A (010)-oriented surface of MnGa2O4 (space group C2/m, monoclinic) (7.5 Å thick) was studied in SevenNet-l3i5 (machine-learned potential) (remark: not the ground state), where its surface energy equals 1.04 J/m².